Compound, Case, Functional, Elevation of As relative to its starting height at an elapsed time of 13.38 fs [Å], Elevation of As relative to its starting height at an elapsed time of 24.6 fs [Å], Elevation of As relative to its starting height at an elapsed time of 40.1 fs [Å], Elevation of As relative to its starting height at an elapsed time of 58.76 fs [Å], Elevation of As relative to its starting height at an elapsed time of 80.89 fs [Å], Elevation of As relative to its starting height at an elapsed time of 106.05 fs [Å]
clean In0.5Ga0.5As(110), "recoil ejection of As from the surface, kick along the outward normal to the As atom, which has 2 As-Ga and 1 As-In bonds to the surface and lies 0.18 Å below the highest atom, 1.46 nm² cell at 0 K, one trajectory after a recoil of 7.593 eV", r²SCAN molecular dynamics, 0.58, 1.02, 1.55, 2.07, 2.57, 3.03